[r2SCAN+rVV10] NiB in Cmcm, no. 63, S atom occupying a B lattice site, 1 of 12 replaced: density of states within about 0.4 eV of the Fermi level = 0.377 states/eV per atom